First-principles data

wurtzite ZnO doped with Al (8.33% of cation sites), charge-compensated by cation vacancies (4.17% of cation sites), zero stress, single Zn42Al4O48 SQS, homogeneous polarization switching via the nonpolar h-BN-like phase | r²SCAN+rVV10 | V/N_cation at the transition state 22.00 Å^3 | axial ratio c/a of the saddle-point configuration 1.298 | calculated band gap Eg (at the transition state) 1.52 eV
gallium(III) phosphide, cadmium–hydrogen complex (Cd(Ga)–H(i)), charge -1, spin 1/2, about C3v symmetry, nucleus: Ga with 4 P at 2.34 to 2.36 Å, 4.89 Å from the atom with the most spin, mean of 3 alike | DD-PBE0 on HSE06 geometries (remark: this charge is never the stable one; the isotropic part lacks core polarization) | ⁶⁹Ga isotropic hyperfine coupling 36.9 MHz | ⁶⁹Ga anisotropic hyperfine parameter b (A∥ = a + 2b) 0.94 MHz
hexagonal lanthana, cobalt dopant on a lanthanum site (Co(La)), charge 0, spin 2, about Cs symmetry, nucleus: O with 1 Co at 1.83 Å and 3 La at 2.54 to 2.61 Å, 1.83 Å from the atom with the most spin, mean of 2 alike | DD-PBE0 on HSE06 geometries | isotropic ¹⁷O HFCC -12.5 MHz | A_dip(¹⁷O) (A∥ = A_iso + 2A_dip) -1.97 MHz | ¹⁷O quadrupole coupling constant -2.08 MHz | net spin within the atom's Voronoi cell 0.269 electrons
zinc(II) oxide, phosphorus dopant on an oxygen site (P(O)), total magnetization (μB): 1 for q = 0, 0 for q = -1 | HSE06 + one-dimensional multiphonon theory (remark: from an extrapolated curve; other routes probably dominate; such values missed their lab check badly, and real capture can be far faster) | hole trapping cross-section at 300 K, direct multiphonon mechanism, trap charge -1 before capture 1.2e-19 cm² | hole trapping cross-section at 150 K, direct multiphonon mechanism, trap charge -1 before capture 1.6e-20 cm² | hole trapping cross-section at 450 K, direct multiphonon mechanism, trap charge -1 before capture 9.4e-19 cm² | Cp (300 K, direct multiphonon capture, defect charge q = -1 before capture) 1.1e-12 cm³/s | thermal activation energy of σp near 300 K, hole capture by the defect in charge state -1 0.12 eV
clean rutile GeO2 (110) surface, ordered monolayer of the sulfonic acid C8H18O3S (R-SO3H → RSO3* + H*, R = octyl, H* on a surface anion), coverage 2.8 molecules nm⁻², 1 per surface cell | rev-vdW-DF2 (remark: sensitive to the slab's thickness) | total number of gauche linkages in the tails 0 per cell | number of adsorbate–surface bonds averaged over the molecules 2 per molecule | mean bonding distance between oxygen in the molecule and germanium in the surface 2.03 angstrom
regular silicon–nitrogen bond near the interface of nitrided SiO2 on silicon(001), 1.5 Å into the amorphous SiO2 from interface 1, total charge 0, reaction: Si-N + HCl → Si-Cl + H-N | r²SCAN+rVV10 + transition-state theory with a kT/h prefactor (remark: one path at one site in one model; may include a change elsewhere in the stack; not checked against measurements) | log10(kf/s⁻¹) with zero-point energy correction at 125 °C -21.8 | log10(kf/s⁻¹) with zero-point energy correction at 400 °C -7.4 | log10 of the backward rate constant in s⁻¹, including ZPE correction, at 125 °C -14.0 | log10 of the backward rate constant in s⁻¹, including ZPE correction, at 400 °C -2.8
amorphous In-Ga oxide (In:Ga = 1:5), O atom (bonded to 3 Ga; 2.66 Å from the defect) at interstitial H (charge -1; as H on metal; nearest metals Ga at 1.6 Å, Ga at 2.3 Å, Ga at 2.4 Å, Ga at 2.9 Å and In at 3.2 Å) | LAK on r²SCAN geometries (remark: such values missed their lab check; a learned potential made the glass; usually not the lowest form at this charge) | oxygen-17 quadrupolar coupling C_Q 6.80 MHz
AlN(10-10) fully covered with Al-OH and N-H groups (one OH per top Al, one H per top N), F atom (bonded to W; one of 5 alike) of intact adsorbed WF6, adsorbed at a surface density of 1.08 × 10¹⁴ per cm² | r²SCAN ΔSCF on r²SCAN+rVV10 geometries (remark: not checked against measurements; the surface is metastable, as it has a lower form; partly dissociated, with a bond stretched by over 18%; at best metastable, as a reacted form is lower; a bond of the surface opens) | F 1s core-level shift (CLS) from the line of F bound to W in gas-phase WF6 -2.99 eV | ΔBE_initial(F 1s) vs. F bonded to W in WF6(g) -1.82 eV | final-state contribution to the F 1s core-level shift relative to F bonded to W in gas-phase WF6 -1.17 eV
Rh(EtCp)(chd) adsorbed on Rh(211) precovered with 7.9 O per nm², 1.78 nm² cell, chd: 1,3-cyclohexadiene | rev-vdW-DF2 (remark: the layer rearranges into a higher form than its reference, and a lower one may exist; an adsorbate's ring lies on the surface, and has nearly left its metal) | nearest-neighbour distance from adsorbate Rh to surface Rh 2.71 angstrom | shortest C–Rh bond length between adsorbate and surface 2.14 angstrom | largest C-C bond length inside the adsorbate 1.54 angstrom | d_max(Rh-C) within the adsorbate 2.29 angstrom
amorphous Ga-Zn-O with Ga:Zn = 1:5, Zn atom (bonded to 5 O; 3.99 Å from the defect) at an O vacancy (charge 0; the missing O was bonded to 1 Ga and 2 Zn; nearest metals Zn at 1.6 Å, Zn at 1.6 Å, Ga at 2.4 Å, Zn at 2.7 Å and Zn at 2.8 Å) | HSE06 on r²SCAN geometries (remark: such values missed their lab check; a learned potential made the glass) | ⁶⁷Zn NQCC (C_Q) -23.5 MHz
gallium(III) nitride, iron–germanium complex (Fe(Ga)–Ge(Ga)), charge 0, spin 2, about C1 symmetry, nucleus: Ge with 4 N at 1.83 to 1.89 Å, part of the defect, 3.22 Å from the atom with the most spin | r²SCAN on HSE06 geometries | ⁷³Ge quadrupolar coupling constant 17.8 MHz | net spin within the atom's Voronoi cell 0.003 electrons
monoclinic gallium(III) oxide, fluorine–vacancy complex (F(O)–v(Ga)), Ga site: 4-fold O coordination, mean distance 1.84 Å, O site: 3-fold Ga coordination, mean distance 1.91 Å, net moment 1 μB (q = -1) and 0 μB (q = -2), metastable geometry for q = -1 | DFT (r2SCAN) (remark: such values missed their lab check) | ħω_eff, charge state q = -1, along the -1/-2 configuration coordinate 30 meV | ΔE_rel at q = -2, initial geometry q = -1 1.04 eV | dimensionless Huang–Rhys coupling constant S for the defect relaxing in charge state -2 from its charge -1 geometry 22 | ħω_eff, charge state q = -2, along the -1/-2 configuration coordinate 40 meV | emission FWHM at 0 K for electron capture in charge state -1 0.57 eV